Computed values

At the PBEsol level, vanadium at an interstitial site in diamond (carbon) (lowest-energy state along the hop path) (remark: the same calculation in r2SCAN missed its lab check) shows a lowest principal value of the elastic dipole (positive if it expands the crystal) (charge +1, Fermi level at the valence band top) of 20.9 eV, a middle principal value of the elastic dipole (positive if it expands the crystal) (charge +1, Fermi level at the valence band top) of 20.9 eV and a highest principal value of the elastic dipole (positive if it expands the crystal) (charge +1, Fermi level at the valence band top) of 110.6 eV.

At the rev-vdW-DF2 level, the band of the antisymmetric C-H stretch of CH2 bonded to C and N (mixed with the symmetric C-H stretch of CH3 bonded to C; the higher in wavenumber of 2 such; one mode per cell) at the reacting site before the step (O)2Hf(NEtMe)2* + H2O → (O)2Hf(NEtMe)(OH)* + HNEtMe (earlier: Hf(NEtMe)4 binds at O-H and loses NEtMe as HNEtMe, then the grafted group loses NEtMe as HNEtMe to another O-H) on amorphous SiO₂ with a surface OH density of 4.1 nm⁻² (1.5 nm² supercell) (remark: such values missed their lab check in r2SCAN+rVV10; one small patch, and a learned potential made the glass) shows a harmonic wavenumber of 2948 cm-1.

At the DD-r²SCAN level, the Sb_Ga defect in beta-gallium oxide (6-coordinate Ga site, mean Ga–O bond length 2.00 Å, spin-only moments 1 μB (charge +1) and 0 μB (charge 0)) (remark: one charge is never the lowest (negative U); from an extrapolated curve; such barriers missed their lab check, and real ones can be far lower) shows a classical capture barrier from the configuration-coordinate curves (electron capture at charge +1) of 0.02 eV.

At the LAK on r²SCAN geometries level, an O atom (bonded to 1 In and 2 Zn; 3.73 Å from the defect) at an O vacancy holding one H (charge +1; as H on metal; the missing O was bonded to 5 Zn; nearest metals Zn at 1.9 Å, Zn at 2.0 Å, Zn at 2.1 Å, Zn at 2.4 Å and Zn at 2.5 Å) in amorphous In-Zn oxide (In:Zn = 1:2) (remark: such values missed their lab check; a learned potential made the glass) shows a quadrupole coupling C_Q of ¹⁷O of 3.98 MHz.

At the HSE06 level, the (Ga_Hf–Ga_Hf) defect complex in HZO (Pc, No. 7) (polar orthorhombic phase, Hf and Zr in alternate (001) planes, charge -1, spin 1/2, about C1 symmetry, nucleus: Ga with 6 O at 1.90 to 2.16 Å, part of the defect, 1.9 Å from the atom with the most spin) (remark: this charge is never the stable one; the isotropic part lacks core polarization) shows a principal ⁶⁹Ga hyperfine value (smallest in size) of -112 MHz, a principal ⁶⁹Ga hyperfine value (middle in size) of -114 MHz and a principal ⁶⁹Ga hyperfine value (largest in size) of -116 MHz.

At the binary-encounter-Bethe (BEB) theory on Hartree-Fock orbitals with an ωB97M-V threshold level, gaseous Zr(NHtBu)(OMe)3 (name: (tert-butylamido)trimethoxozirconium) (remark: not checked against measurements) shows a total electron-impact ionization cross section at 70 eV of 29.3 Å², a total electron-impact ionization cross section at 100 eV of 29.1 Å², a total electron-impact ionization cross section at 200 eV of 23.8 Å², a total electron-impact ionization cross section at 500 eV of 14.3 Å² and a total electron-impact ionization cross section at 1000 eV of 8.71 Å².

According to rev-vdW-DF2, the SiHCl₃* → SiCl₃* + H* step on Si-terminated TaSi₂(101̄2) at a CH₃ precoverage of 7.9 nm⁻² (1.53 nm² surface supercell) (remark: this method missed its lab check on clean surfaces' barriers; the surface itself rearranges; the layer has a lower arrangement that the search missed; the barrier may be too low, as DFT didn't follow the whole path) has an activation barrier from the adsorbed reactant of 1.07 eV.

According to PBEsol, the band of the Si-Cl stretch of Cl bonded to Si (one mode per cell) at the reacting site after the step MoO2Cl2 → MoO2Cl* + Cl* on clean silicon (100) surface with p(2×2) dimer buckling (1.2 nm² supercell) (remark: the product may have lower forms) has a mean length of the stretching bonds of 2.077 Å.

According to DD-PBE0 on HSE06 geometries, the (Zr_Hf–Nb_Hf) defect complex in m-hafnium oxide (charge -1, spin 1, about C1 symmetry, nucleus: O with 3 Hf at 2.13 to 2.21 Å and 1 Nb at 2.22 Å, 2.22 Å from the atom with the most spin) has an isotropic ¹⁷O hyperfine coupling a of 1.41 MHz, an axial ¹⁷O hyperfine coupling b (A∥ = a + 2b) of -1.68 MHz, a quadrupole coupling eQVzz/h of ¹⁷O of -0.77 MHz and a net spin on the atom (in its Voronoi cell) of 0.063 electrons.

At the HSE06 on r²SCAN+rVV10 geometries level, Zn₀.₆₇Mg₀.₃₃O in the NaCl (B1) structure with 12.5% indium on the metal sites and compensating metal vacancies on 6.25% of them (fully relaxed Zn₂₃Mg₁₆In₆O₄₈ supercell, one special quasi-random structure) (remark: the same calculation in r2SCAN+rVV10 missed its lab check) shows an energy relative to the wurtzite phase of 7.7 meV per formula unit.

According to B3LYP-D4/C-PCM, the second transition state in the aqueous cleavage of the Ge-Si bond of GeH2(SiH3)-SiH3 (a cluster model of SiGe) by water (4 further explicit waters, in pure water, direct path with no adduct; at this point: Ge-O breaks and H transfer) has a Ge-Si distance (bond to the leaving group) of 4.146 Å and a magnitude of the imaginary frequency of 272 cm-1.

At the rev-vdW-DF2 level, MoH2Cp2 adsorbed on Mo(110) precovered with 11.4 NH per nm² (1.75 nm² surface supercell) (remark: this method missed its lab check on clean surfaces; it may split as it lands; an adsorbate's ring lies on the surface, and has nearly left its metal; an adsorbed state may be short-lived; it binds differently on the clean surface) shows a change in adsorption energy from the clean surface (positive if weaker) of 3.83 eV.

According to r²SCAN on r²SCAN+rVV10 geometries, a surface Mg atom (bonded to 5 O, and to Al of the adsorbate; 0.1 Å below the adsorbate-free surface's top heavy atom; one of 2 alike) beside the adsorbed product of the step AlMe3 → AlMe2* + Me* on clean MgO(100) (coverage 0.71 × 10¹⁴ cm⁻²) (remark: the product may have lower forms) has a Bader charge of Mg (ground state) of 1.65 e, a Bader charge of Mg (with the core hole, counting its charge) of 2.24 e and a range of the initial-state Mg 2p3/2 shifts over the like atoms (highest less lowest) of 0.07 eV.

At the r²SCAN level, a free-standing wire, 1.51 nm across and running along [001], of titanium disilicide (Cmcm, No. 63) (45 atoms per unit cell, composition Ti₁₅Si₃₀, T = 300 K, transport along the wire axis) (remark: not checked against measurements; magnetic here, unlike the bulk, perhaps spuriously) shows a ballistic conductance of 5.20 G₀, a ballistic conductance per cross-sectional area of 0.225 ×10¹⁵ S/m², a ratio to the bulk's ballistic conductance per area of 0.601, a ratio to the bulk's conductivity (at the same constant relaxation time) of 0.329 and a share of the ballistic conductance in the majority spin channel of 50 %.

At the rev-vdW-DF2 level, atomic F adsorbate on Si-terminated NbSi₂(101̄2) with a preadsorbed F density of 16.3 per nm² (1.53 nm² surface supercell) (remark: the surface itself rearranges; the layer rearranges into a higher form than its reference, and a lower one may exist; the layer has a lower arrangement that the search missed; may include a further rebuilding of the surface) shows a shortest bond from adsorbate F to surface Si of 1.59 Å.

At the r²SCAN+rVV10//rev-vdW-DF2 level, BCl* + * → B* + Cl* on Rh(100), with * a surface site (remark: the same calculation in rev-vdW-DF2 missed its lab check; the saddle has no imaginary mode on a rigid slab) shows an activation barrier from the adsorbed reactant of 0.16 eV.

At the rev-vdW-DF2 level, CHOH adsorbed on Ru(0001) precovered with 9.8 O per nm² (1.02 nm² cell) shows a shortest bond from adsorbate C to surface Ru of 1.99 Å, a C-H bond length within the adsorbate of 1.10 Å, a C-O bond length within the adsorbate of 1.29 Å and a O-H bond length within the adsorbate of 1.01 Å.

At the r²SCAN+rVV10 level, the etch step *Ga + *AsH2 + HCl(g) → *Ga-Cl + AsH3(g) (HCl turning AsH2 into AsH3; once the site has reacted with 2 HCl) on clean GaAs(110) surface (1.35 nm² supercell) (remark: not checked against measurements; a lower path may exist) shows an activation barrier (from the adsorbed state) of 0.74 eV, a transition-state energy (relative to the separated reactants) of 0.21 eV and a reverse barrier (from the adsorbed products) of 0.41 eV.

At the HSE06 level, C on N's site next to Ca on Al's site in wurtzite AlN (P63mc) (charge -1, spin 1/2, about C3v symmetry, nucleus: Al with 4 N at 1.87 to 1.89 Å, 4.16 Å from the atom with the most spin, mean of 6 alike) shows a net spin on the atom (in its Voronoi cell) of 0.002 electrons, a net p spin on the atom (in its PAW sphere) of 0.001 electrons and a net d spin on the atom (in its PAW sphere) of 0.001 electrons.

At the r²SCAN level, a Ga atom (bonded to 4 O; 3.55 Å from the defect) at an O vacancy (charge 0; the missing O was bonded to 1 In, 1 Ga and 1 Zn; nearest metals Ga at 1.7 Å, Zn at 1.7 Å, In at 2.9 Å, Ga at 3.1 Å and Ga at 3.2 Å) in amorphous In-Ga-Zn oxide (In:Ga:Zn = 1:2:1) (remark: not checked against measurements; a learned potential made the glass; includes a lasting rearrangement of the glass; with the core hole its sign may differ) shows an initial-state Ga 1s binding-energy shift (relative to its element's mean in the defect-free film) of 0.03 eV and an initial-state Ga 1s binding-energy shift (relative to the same atom without the defect) of 0.10 eV.

At the DD-PBE0 on HSE06 geometries level, the Hᵢ defect in diamond-cubic germanium (at the measured lattice, charge 0, spin 1/2, about D3d symmetry, nucleus: Ge with 4 Ge at 2.43 to 2.45 Å, 5.92 Å from the atom with the most spin, mean of 6 alike) (remark: this charge is never the stable one; probably depends on the cell's size; the isotropic part lacks core polarization) shows an isotropic ⁷³Ge hyperfine coupling a of -15.2 MHz and an axial ⁷³Ge hyperfine coupling b (A∥ = a + 2b) of -0.18 MHz.

According to DLPNO-CCSD(T)/CBS//B3LYP-D4 plus ωB97M-V/SMD solvation, HF-mediated Si–O bond scission in the SiO₂ model cluster Si(OH)₃-OSi(OH)₃ in water (2 extra explicit H2O, [etchant] = 1 M, associative pathway) (remark: this method missed its lab check; in ωB97M-V/SMD it lies below a neighboring minimum, so is no barrier from that side) has a Gibbs energy of the second transition state relative to the separated reactants (H transfer, 25 °C) of 47.8 kJ/mol.

At the r²SCAN level, H_O (one H on an O site) in amorphous In-Si-Zn oxide with In:Si:Zn = 3:1:2 (remark: a learned potential made the glass; not checked against measurements; the RPA puts such levels lower in energy; some of its traps are shallow in r2SCAN, and may ionise in a larger cell; at some sites another trap is over 1 eV lower) shows a standard deviation over sites of the transition level (+1/-1) of 0.23 eV and a standard deviation over sites of the transition level (+1/-1, after any downhill hop at each charge) of 0.22 eV.

According to r²SCAN on HSE06 geometries, the (Y_Al–F_O) defect complex in α-alumina (R3̄c, No. 167) (charge 0, spin 1/2, about C1 symmetry, nucleus: Al with 6 O at 1.85 to 1.98 Å, 5.41 Å from the atom with the most spin) (remark: this charge is never the stable one) has a quadrupole coupling eQVzz/h of ²⁷Al of 2.24 MHz and a net spin on the atom (in its Voronoi cell) of 0.005 electrons.